First-principles data

ωB97X-D3(BJ) gives the product complex of the gas-phase ligand exchange Ru(Me-amd)2(CO)2 + BH3 → RuH(Me-amd)(CO)2 + BH2N(C(CH3)(NCH3))(CH3) (singlet; Me-amd: N,N'-dimethylacetamidinate) a r(B–N) for the bond made in the reaction of 1.55 Å and a bond order (Mayer) of the B–N bond formed on going from reactants to products of 0.89.
TASK predicts that interstitial-type H defect near the boundary of non-crystalline Al₂O₃ on non-crystalline InGa₃Zn₂O₈ (5.5 Å from interface 2 in a-InGa₃Zn₂O₈, bonded to 1 O for q = +1 and to 2 Ga for q = -1) (remark: one site in one model; one charge is only metastable; the glass itself may hold the carrier; the same calculation in HSE06 missed its lab check) has a (+1/-1) charge transition level above the a-InGa₃Zn₂O₈ VBM of 2.76 eV.
ωB97M-V without VV10//ωB97X-D3(BJ) gives gaseous GeMe2(NH2)2 (name: diaminodimethylgermane) a permanent electric dipole moment of 1.10 D.
DFT (r2SCAN) gives an O atom (bonded to 1 In and 2 Ga; 3.11 Å from the defect) at an O vacancy holding one H (charge +1; as H on metal; the missing O was bonded to 1 In, 1 Ga and 1 Zn; nearest metals Ga at 2.0 Å, In at 2.3 Å, Zn at 2.5 Å, Ga at 2.8 Å and Ga at 3.2 Å) in a-InGaZnO₄ (remark: not checked against measurements; a learned potential made the glass; without the cell's charged background, about 0.2 eV higher per unit of positive charge; with the core hole its sign may differ) an O 1s binding energy shift in the initial-state approximation, relative to the O mean in the pristine film of 0.34 eV and an initial-state O 1s core-level shift (CLS) from the same atom's binding energy in the pristine structure of 0.10 eV.